DFT results

With r²SCAN, we obtain for CuNbO3 (C2/m) a ∂Eg/∂p of 20.9 meV/GPa, a calculated volumetric deformation potential of the energy gap of -0.80 eV, a calculated direct band gap deformation potential ∂Eg,dir/∂ln V of -0.74 eV and a K of 38.4 GPa.

With r2SCAN+rVV10, we obtain for FrPaBr6 (R-3m) a ∂Eg/∂p of -34.3 meV/GPa, a calculated volumetric deformation potential of the energy gap of 0.41 eV, a calculated direct band gap deformation potential ∂Eg,dir/∂ln V of 0.41 eV and a K of 11.9 GPa.

With r²SCAN, we obtain for InAsF6 (R-3) a ∂Eg/∂p of -212 meV/GPa, a calculated volumetric deformation potential of the energy gap of 4.10 eV, a calculated direct band gap deformation potential ∂Eg,dir/∂ln V of 3.85 eV and a K of 19.3 GPa.

With r²SCAN, we obtain for orthorhombic Ba₂In₂O₅ (Pmm2, No. 25) a ∂Eg/∂p of -7.6 meV/GPa, a calculated volumetric deformation potential of the energy gap of 0.82 eV, a calculated direct band gap deformation potential ∂Eg,dir/∂ln V of -4.05 eV and a K of 107 GPa.

With r2SCAN+rVV10, we obtain for monoclinic C₁₆H₁₀AgClN₂O₄ (Pc, No. 7) a ∂Eg/∂p of -84.0 meV/GPa, a calculated volumetric deformation potential of the energy gap of 1.32 eV, a calculated direct band gap deformation potential ∂Eg,dir/∂ln V of 0.96 eV and a K of 15.7 GPa.

Calculations on orthorhombic TlBF₄ (Pnma, No. 62) with r²SCAN yield a ∂Eg/∂p of -77.9 meV/GPa, a calculated volumetric deformation potential of the energy gap of 1.70 eV, a calculated direct band gap deformation potential ∂Eg,dir/∂ln V of 2.00 eV and a K of 21.8 GPa. In the lab, TlBF4 (Pnma) shows a bulk modulus of 16.8 GPa.

With r2SCAN+rVV10, we obtain for triclinic C₂₀H₃₁N₈O₁₁V₃Zn₂ (P1, No. 1) a ∂Eg/∂p of -199 meV/GPa, a calculated volumetric deformation potential of the energy gap of 3.65 eV, a calculated direct band gap deformation potential ∂Eg,dir/∂ln V of 3.61 eV and a K of 18.3 GPa.

Calculations on monoclinic Rb₂Li₂CeSe₄ (C2/m, No. 12) with r2SCAN+rVV10 yield a ∂Eg/∂p of 47.2 meV/GPa, a calculated volumetric deformation potential of the energy gap of -1.45 eV, a calculated direct band gap deformation potential ∂Eg,dir/∂ln V of -1.46 eV and a K of 30.8 GPa.

Calculations on rhombohedral Sr₂Ca(BO₃)₂ (R-3m, No. 166) with r²SCAN yield a ∂Eg/∂p of 56.5 meV/GPa, a calculated volumetric deformation potential of the energy gap of -5.13 eV, a calculated direct band gap deformation potential ∂Eg,dir/∂ln V of -5.13 eV and a K of 90.9 GPa.

With r2SCAN+rVV10, we obtain for 1T-Gd₂CCl₂ (P-3m1, No. 164) a ∂Eg/∂p of -42.7 meV/GPa, a calculated volumetric deformation potential of the energy gap of 1.39 eV, a calculated direct band gap deformation potential ∂Eg,dir/∂ln V of 1.16 eV, a fractional change in magnetic moment per fractional change in volume of 0.01 and a K of 32.7 GPa.

Calculations on triclinic Gd₂B₄O₉ (P-1, No. 2) with r²SCAN yield a ∂Eg/∂p of 50.4 meV/GPa, a calculated volumetric deformation potential of the energy gap of -7.76 eV, a calculated direct band gap deformation potential ∂Eg,dir/∂ln V of -7.81 eV, a fractional change in magnetic moment per fractional change in volume of 0.01 and a K of 154 GPa.

Calculations on triclinic V₉S₈ (P1, No. 1) with r²SCAN yield a ∂Eg/∂p of -29.0 meV/GPa, a calculated volumetric deformation potential of the energy gap of 1.87 eV, a calculated direct band gap deformation potential ∂Eg,dir/∂ln V of 1.55 eV, a fractional change in magnetic moment per fractional change in volume of 1.46 and a K of 64.4 GPa.

Calculations on monoclinic SrBiSe₃ (C2/m, No. 12) with r2SCAN+rVV10 yield a ∂Eg/∂p of -54.9 meV/GPa, a calculated volumetric deformation potential of the energy gap of 1.73 eV, a calculated direct band gap deformation potential ∂Eg,dir/∂ln V of 1.69 eV and a K of 31.4 GPa.

With r2SCAN+U, we obtain for orthorhombic MgVO₃ (Cmcm, No. 63) a ∂Eg/∂p of 4.1 meV/GPa, a calculated volumetric deformation potential of the energy gap of -0.49 eV, a calculated direct band gap deformation potential ∂Eg,dir/∂ln V of -0.40 eV, a fractional change in magnetic moment per fractional change in volume of 0.27 and a K of 120 GPa.

With r²SCAN, we obtain for tetragonal YBiV₂O₈ (I-4m2, No. 119) a ∂Eg/∂p of -28.1 meV/GPa, a calculated volumetric deformation potential of the energy gap of 3.62 eV, a calculated direct band gap deformation potential ∂Eg,dir/∂ln V of 2.28 eV and a K of 129 GPa.

With r2SCAN+rVV10, we obtain for orthorhombic K₂PtSe₂ (Immm, No. 71) a ∂Eg/∂p of 20.0 meV/GPa, a calculated volumetric deformation potential of the energy gap of -0.68 eV, a calculated direct band gap deformation potential ∂Eg,dir/∂ln V of -1.21 eV and a K of 34.0 GPa.

With r²SCAN, we obtain for monoclinic Sr₂RhSnO₆ (P2₁/c, No. 14) a ∂Eg/∂p of -1.9 meV/GPa, a calculated volumetric deformation potential of the energy gap of 0.32 eV, a calculated direct band gap deformation potential ∂Eg,dir/∂ln V of 0.58 eV, a fractional change in magnetic moment per fractional change in volume of 0.42 and a K of 167 GPa.

With r2SCAN+rVV10, we obtain for orthorhombic La₂CuGaSe₅ (Cmc2₁, No. 36) a ∂Eg/∂p of -12.7 meV/GPa, a calculated volumetric deformation potential of the energy gap of 0.70 eV, a calculated direct band gap deformation potential ∂Eg,dir/∂ln V of 0.70 eV and a K of 55.1 GPa.

With r2SCAN+U, we obtain for rhombohedral SrMn(CO₃)₂ (R-3, No. 148) a ∂Eg/∂p of -59.7 meV/GPa, a calculated volumetric deformation potential of the energy gap of 4.85 eV, a calculated direct band gap deformation potential ∂Eg,dir/∂ln V of 4.85 eV, a fractional change in magnetic moment per fractional change in volume of 0.04 and a K of 81.3 GPa.

Calculations on triclinic C₁₂H₁₆F₄O₄ (P-1, No. 2) with r2SCAN+rVV10 yield a ∂Eg/∂p of -35.9 meV/GPa, a calculated volumetric deformation potential of the energy gap of 0.51 eV, a calculated direct band gap deformation potential ∂Eg,dir/∂ln V of 0.53 eV and a K of 14.2 GPa.

With r²SCAN, we obtain for BaCu3Ti4O12 (Im-3) a ∂Eg/∂p of 0.1 meV/GPa, a calculated volumetric deformation potential of the energy gap of -0.03 eV, a calculated direct band gap deformation potential ∂Eg,dir/∂ln V of -0.03 eV, a fractional change in magnetic moment per fractional change in volume of 0.23 and a K of 220 GPa.

With r²SCAN, we obtain for CsSr(N3)3 (C2/c) a ∂Eg/∂p of -26.3 meV/GPa, a calculated volumetric deformation potential of the energy gap of 0.69 eV, a calculated direct band gap deformation potential ∂Eg,dir/∂ln V of 0.65 eV and a K of 26.4 GPa.

With r2SCAN+rVV10, we obtain for monoclinic C₆H₅O₃PSn (Cc, No. 9) a ∂Eg/∂p of -118 meV/GPa, a calculated volumetric deformation potential of the energy gap of 1.21 eV, a calculated direct band gap deformation potential ∂Eg,dir/∂ln V of 1.04 eV and a K of 10.3 GPa.

With r²SCAN, we obtain for cubic PbTiO₃ (Pm-3m, No. 221) a ∂Eg/∂p of -6.2 meV/GPa, a calculated volumetric deformation potential of the energy gap of 1.20 eV, a calculated direct band gap deformation potential ∂Eg,dir/∂ln V of 1.26 eV and a K of 193 GPa. Experiment gives PbTiO3 (tetragonal perovskite, P4mm) a bulk modulus of 85.7 GPa (X-ray diffraction).

With r²SCAN, we obtain for monoclinic Ca₂BiGaO₆ (P2₁/c, No. 14) a ∂Eg/∂p of 43.4 meV/GPa, a calculated volumetric deformation potential of the energy gap of -6.63 eV, a calculated direct band gap deformation potential ∂Eg,dir/∂ln V of -7.19 eV and a K of 153 GPa.

Calculations on MgBe2S3 (Cc) with r²SCAN yield a ∂Eg/∂p of -27.3 meV/GPa, a calculated volumetric deformation potential of the energy gap of 2.22 eV, a calculated direct band gap deformation potential ∂Eg,dir/∂ln V of 2.02 eV and a K of 81.5 GPa.

With r²SCAN, we obtain for tetragonal Pb₃O₄ a ∂Eg/∂p of 11.4 meV/GPa, a calculated volumetric deformation potential of the energy gap of -0.52 eV, a calculated direct band gap deformation potential ∂Eg,dir/∂ln V of -0.80 eV and a K of 46.0 GPa.

Calculations on orthorhombic Cs₂TiO(P₂O₇) (P2₁2₁2₁, No. 19) with r²SCAN yield a ∂Eg/∂p of 24.3 meV/GPa, a calculated volumetric deformation potential of the energy gap of -0.69 eV, a calculated direct band gap deformation potential ∂Eg,dir/∂ln V of -0.69 eV and a K of 28.3 GPa.

Calculations on YCu4Au3O12 (Im-3) with r²SCAN yield a ∂Eg/∂p of 3.6 meV/GPa, a calculated volumetric deformation potential of the energy gap of -0.72 eV, a calculated direct band gap deformation potential ∂Eg,dir/∂ln V of -1.68 eV, a fractional change in magnetic moment per fractional change in volume of 0.23 and a K of 200 GPa.

Calculations on monoclinic AuTeI (P2₁/c, No. 14) with r2SCAN+rVV10 yield a ∂Eg/∂p of -104 meV/GPa, a calculated volumetric deformation potential of the energy gap of 1.71 eV and a K of 16.5 GPa.

With r²SCAN, we obtain for tetragonal YAgCr₂O₈ (I-4, No. 82) a ∂Eg/∂p of -18.7 meV/GPa, a calculated volumetric deformation potential of the energy gap of 1.95 eV, a calculated direct band gap deformation potential ∂Eg,dir/∂ln V of 2.08 eV and a K of 105 GPa.

With r2SCAN+U, we obtain for Co2FeF8 (Fmm2) a ∂Eg/∂p of -31.7 meV/GPa, a calculated volumetric deformation potential of the energy gap of 3.62 eV, a calculated direct band gap deformation potential ∂Eg,dir/∂ln V of 3.80 eV, a fractional change in magnetic moment per fractional change in volume of 0.08 and a K of 114 GPa.